With r2SCAN+rVV10, we obtain for Cs4YbSn3Se9 (space group R3) an occupied Sn 5s band centre relative to the VBM of -9.27 eV, a 5p-projected electron count per Sn site in the occupied bands of 2.1, a 4p-projected electron count per Se site in the occupied bands of 4.7 and an occupied Se 4p band centre relative to the VBM of -3.32 eV.
Calculations on Fr2NpF6 (space group P-3m1) with r2SCAN+U yield a minimum neptunium–fluorine bond distance d_min of 2.17 Å and a minimum francium–fluorine bond distance d_min of 3.14 Å.
Calculations on In4Bi3 (space group R-3) with r2SCAN+rVV10 yield a reflectivity for light of wavelength 450 nm of 73 %, a reflectivity for light of wavelength 550 nm of 74 %, a reflectivity for light of wavelength 633 nm of 74 % and a reflectivity for light of wavelength 650 nm of 74 %.
Calculations on Pd2Al3 (space group I4/mmm) with r²SCAN yield a CIELAB lightness L* of 80, a redness (a*) of -3, a b* (CIELAB color) of 2 and a C* (CIELAB color) of 3.